Calculated properties

| crystal | symmetry | method | result |
|---|---|---|---|
| Pt₂AgZn | Pmmm | DFT (PBEsol) | enthalpy of formation -0.24 eV atom⁻¹ |
| CaIn₄BiSb | Cm | DFT (PBEsol) | longitudinal wave speed cL in a polycrystal 2.680 km s⁻¹; polycrystalline transverse sound velocity 1.064 km s⁻¹; elastic-constant Debye temperature TD 120.0 K |
| Ca2ScTaO6 | P4/mmm | DFT (PBEsol) | cell volume per atom 12.8 Å³/atom |
| Cs₂RbKH₄ | Cmmm | r2SCAN meta-GGA | mean bond length at the Cs site for 6-fold coordination 3.078 angstrom |